Within HSE06, ordered P₂Se₀.₅S₂.₅ (C222₁) is found to have a calculated least direct gap of 2.95 eV.